[r2SCAN meta-GGA] intermetallic IrAgCu6 [No. 123], point defect Cd_{Ag}, 1 in 4: substitution energy = -0.21 eV
[DFT-LDA] intermetallic Nb2Co2In(100) surface [No. 127], 14.0 Å film (remark: doubtful: it includes the strain energy of another functional's geometry): specific surface energy = 2.44 J m⁻²
[HSE06 hybrid DFT] CdSn5Se6 [C2/m], (010) surface, 12.5 Å film: electron affinity χ = 3.68 eV
[DFT (PBEsol)] intermetallic SrLa2Ni9 [No. 166], point defect v_{Ni}^{0} (site 2 of 3), 36-atom cell: spin polarization near EF = -8.44 %, largest on-site spin moment = 0.162 μB
[PET-OMat-S (machine-learned potential)] CsRbTlSb (cesium rubidium thallium antimonide) [No. 44]: formation energy = -0.31 eV atom⁻¹
[vdW-DF-C09] HfZr3S6Se2 [P1], neutral S vacancy (site 3 of 6), 24-atom cell, from the pure elements (remark: doubtful: it includes the strain energy of another functional's geometry): defect formation energy = 4.58 eV
[DFT (PBEsol)] intermetallic RhNi5Cu6(001) surface [No. 10], 18.4 Å film: magnetization M = 0.12 μB per atom
[r2SCAN meta-GGA] intermetallic Pt2Sn3 [No. 194], point defect Ag_{Sn} (10-fold site), 5.56% Ag: a-axis length = 4.336 angstrom, unit cell dimension c = 13.16 angstrom, average of the 10 shortest interatomic distances from the doping site = 3.030 angstrom, ΔV_atom/V_atom = -0.774 %